First-principles data

Compound	Space group	Case	Method	Remark	Result
GaAlAs2	P-4m2	-4.5% biaxial strain in the (001) plane	GFN1-xTB (tight binding)	-	elastic strain energy 26.65 meV atom⁻¹; direction-averaged in-plane stress σip (positive for tension) -4.470 GPa
Fe6PdNi intermetallic	P4/mmm	-1.5% biaxial strain in the (001) plane	PET-OMat-S (machine-learned potential)	-	elastic strain energy 0.730 meV atom⁻¹; direction-averaged in-plane stress σip (positive for tension) -0.655 GPa
Fe2PtNi5 intermetallic	P4/mmm	+1% uniaxial strain along [001], other dimensions held	PET-OMat-S (machine-learned potential)	-	elastic strain energy 0.829 meV atom⁻¹; uniaxial stress σ (positive in tension) 2.305 GPa
Sc2InGaSe6	R3	+3% biaxial strain in the (0001) plane	SevenNet-0 (machine-learned potential)	-	elastic strain energy 11.93 meV atom⁻¹; direction-averaged in-plane stress σip (positive for tension) 2.526 GPa
ordered Sn1.5Ge0.5C	I-4m2	+1.5% uniaxial strain along [110], other dimensions held	PBEsol	-	elastic strain energy 1.991 meV atom⁻¹; uniaxial stress σ (positive in tension) 2.168 GPa
lead zirconium niobium oxide (Pb2ZrNbO6)	P4/mmm	+3% uniaxial strain along [110]	WC	doubtful	elastic strain energy 5.655 meV atom⁻¹
stannite-type copper cadmium tin selenide	-	+0.5% biaxial strain in the (001) plane	PET-MAD-S 1.6 (machine-learned potential)	-	elastic strain energy 0.214 meV atom⁻¹; direction-averaged in-plane stress σip (positive for tension) 0.277 GPa
barium calcium titanium oxide (BaCaTi2O6)	I-42m	+1.2% biaxial strain in the (100) plane	PBEsol	-	elastic strain energy 3.896 meV atom⁻¹; direction-averaged in-plane stress σip (positive for tension) 4.305 GPa
ZrPdSn	F-43m	+0.75% biaxial strain in the (111) plane	PBE	-	elastic strain energy 1.658 meV atom⁻¹; direction-averaged in-plane stress σip (positive for tension) 1.614 GPa
platinum indium telluride (Pt8In2Te)	P4/mmm	-4.5% biaxial strain in the (001) plane	MACE-MPA-0 (machine-learned potential)	-	elastic strain energy 41.99 meV atom⁻¹; direction-averaged in-plane stress σip (positive for tension) -9.706 GPa
ordered Cd0.4Zn0.6S	R3m	-3% biaxial strain in the (11-20) plane, other dimensions held	PET-OMat-S+D3(BJ) (machine-learned potential)	-	elastic strain energy 20.48 meV atom⁻¹; direction-averaged in-plane stress σip (positive for tension) -5.325 GPa
CdZn5S6	P3m1	+3% biaxial strain in the (0001) plane, other dimensions held	PBEsol	-	elastic strain energy 17.29 meV atom⁻¹; direction-averaged in-plane stress σip (positive for tension) 4.500 GPa